First-principles data

DFT-r2SCAN gives A15 Mo3Pt (Pm-3n) a bulk modulus of 286 GPa.